DFT results

Calculations on ordered Rb$_{0.5}$Li$_{0.5}$Br(100) in Immm (10.7 Å film) with PBEsol+D3(BJ) yield an E$_{vac}$ − E$_{VBM}$ of 5.89 eV.